First-principles data

* H transfer to the surface, Mo((CH3)3CN)2(N(CH3)2)2* → Mo((CH3)3CN)2(CH3NCH2)(N(CH3)2)* + H*, on the (110) surface of molybdenum carrying 4.6 preadsorbed CN per nm², slab area 1.75 × 10⁻¹⁴ cm² per cell: RPBE//rev-vdW-DF2 (remark: the surface itself rearranges; the layer rearranges into a higher form than its reference, and a lower one may exist; the reactant is unbound in this method, so this means little) activation barrier from the adsorbed reactant 0.60 eV
* SiH3CH3* → CH3* + SiH3* on tetragonal MoSi2(112) (Si-terminated) with 9.7 CO/nm² preadsorbed, slab area 1.24 × 10⁻¹⁴ cm² per cell: optB88-vdW//rev-vdW-DF2 (remark: the same calculation in rev-vdW-DF2 missed its lab check on clean surfaces' barriers; the surface itself rearranges; the layer rearranges into a lower form than its reference; an adsorbed state may be short-lived; the layer has a lower arrangement that the search missed; the barrier may be too high, as the path starts above the reactants' lowest state; counts from the reactant's rearranged layer; the top may be too high, as its layer is in a higher form than the reactant's; may include a further rebuilding of the surface; only an estimate, as no saddle converged) activation barrier from the adsorbed reactant 2.44 eV
* CH2CCHNH2(ads) → CH2CCHNH(ads) + H(ads) on Al/Cu-terminated θ-CuAl2(101): r2SCAN+rVV10//rev-vdW-DF2 (remark: the same calculation in rev-vdW-DF2 missed its lab check) activation barrier from the adsorbed reactant 1.02 eV, energy of the transition state relative to the gas-phase reactant -1.63 eV
* elementary step CH2NH2* → CH2* + NH2* on CoSi2(110) with mixed Co/Si termination: r2SCAN+rVV10//rev-vdW-DF2 (remark: the same calculation in rev-vdW-DF2 missed its lab check) activation barrier from the adsorbed reactant 1.06 eV
* cyclo[C(CH3)CH(O)CHCCH]* → cyclo[C(CH3)CCCHCH(O)]* + H* on Ir(100): r2SCAN+rVV10//rev-vdW-DF2 (remark: the same calculation in rev-vdW-DF2 missed its lab check) activation barrier from the adsorbed reactant 0.47 eV
* SiH3CH3* → SiH2CH3* + H* on Co/Si-terminated CoSi(100) with 6.8 preadsorbed CH3 per nm², slab area 1.17 × 10⁻¹⁴ cm² per cell: optB88-vdW//rev-vdW-DF2 (remark: the same calculation in rev-vdW-DF2 missed its lab check on clean surfaces' barriers; the layer rearranges into a higher form than its reference, and a lower one may exist) activation barrier from the adsorbed reactant 0.22 eV, reverse activation barrier from the separately adsorbed products 0.36 eV, energy of the transition state less that on the clean surface, both relative to the gas 0.65 eV
* dissociation of adsorbed (CH3)2NNH2 into adsorbed N(CH3)2 and NH2 on Rh(111) with 1.9 cyclopentadienyl (Cp) per nm² already adsorbed, slab area 1.57 × 10⁻¹⁴ cm² per cell: optB88-vdW//rev-vdW-DF2 (remark: the same calculation in rev-vdW-DF2 missed its lab check on clean surfaces' barriers) activation barrier from the adsorbed reactant 0.30 eV
* reaction Ti(CH3)2Cp2* → Ti(CH3)2(Cp)* + (Cp)* on Si-terminated C54-TiSi2(111) precovered with 8.8 Cl per nm², slab area 1.82 × 10⁻¹⁴ cm² per cell: optB88-vdW//rev-vdW-DF2 (remark: the same calculation in rev-vdW-DF2 missed its lab check on clean surfaces' barriers; the surface itself rearranges; the layer rearranges into a lower form than its reference; the barrier may be far too high, as the path may not begin at the reactant's lowest pose; counts from the reactant's rearranged layer; the top may be too high, as its layer is in a higher form than the reactant's; may include a further rebuilding of the surface; a lower path may have been missed; only an estimate, as no saddle converged) activation barrier from the adsorbed reactant 2.11 eV
* H atom transfer from adsorbed CNH2 to the Al-terminated Ni2Al3(10-11) surface, leaving CNH*: optB88-vdW//rev-vdW-DF2 (remark: the same calculation in rev-vdW-DF2 missed its lab check) activation barrier from the adsorbed reactant 1.68 eV
* reaction cyclo[CCCHCHCHCH]* → cyclo[CCCCHCHCH]* + H* on Si-terminated tetragonal WSi2(112) precovered with 14.5 Si per nm², slab area 1.24 × 10⁻¹⁴ cm² per cell: r2SCAN+rVV10//rev-vdW-DF2 (remark: the same calculation in rev-vdW-DF2 missed its lab check on clean surfaces' barriers; the surface itself rearranges; an adsorbed state may be short-lived; the barrier may be far too high, as the path may not begin at the reactant's lowest pose; the search may have missed a lower arrangement of the layer) activation barrier from the adsorbed reactant 2.39 eV
* reaction Al(Me-amd)(CH3)* → Al(CH3)* + Me-amd* on Al/Cu-terminated η2-CuAl(001) (axes b < c < a), Me-amd: N,N'-dimethylacetamidinate: RPBE//rev-vdW-DF2 (remark: the saddle has no imaginary mode on a rigid slab) activation barrier from the adsorbed reactant 0.78 eV
* splitting of adsorbed CH3CH2CH2CH3 into adsorbed CH3CH2CH2CH2 and one hydrogen adatom on the silicon-terminated (210) face of TiSi (axis lengths b < c < a): RPBE//rev-vdW-DF2 (remark: the reactant is unbound in this method, so this means little) activation barrier from the adsorbed reactant 1.41 eV
* Si2Cl6* → SiCl2SiCl3* + Cl* on Ni/Si-terminated NiSi(111) with 2.6 preadsorbed PF3 per nm², slab area 1.16 × 10⁻¹⁴ cm² per cell: RPBE//rev-vdW-DF2 (remark: the saddle is mainly another motion than the bond's breaking; the reactant is unbound in this method, so this means little) activation barrier from the adsorbed reactant 1.44 eV
* the reaction CH3NH* → CH3* + NH* on Al-terminated NiAl(100): RPBE//rev-vdW-DF2 activation barrier from the adsorbed reactant 2.18 eV
* the reaction Ru(C2H5)Cp(CO)2* → Ru(cyclo[CCHCHCHCH])(C2H5)(CO)2* + H* on Ru(0001) precovered with 7.5 NH per nm², 1.59 nm² cell: optB88-vdW//rev-vdW-DF2 (remark: the same calculation in rev-vdW-DF2 missed its lab check on clean surfaces' barriers; the layer has a lower arrangement that the search missed) activation barrier from the adsorbed reactant 0.71 eV, energy of the transition state relative to the gas-phase reactant -1.20 eV, energy of the transition state less that on the clean surface, both relative to the gas 1.14 eV
* reaction Al(EtCp)(CH3)2* → Al(EtCp)(CH3)* + CH3* on Al/Ru-terminated RuAl(110): r2SCAN+rVV10//rev-vdW-DF2 (remark: the same calculation in rev-vdW-DF2 missed its lab check; an adsorbate's ring lies on the surface, and has nearly left its metal; the slab's lower magnetic state isn't used) activation barrier from the adsorbed reactant 0.05 eV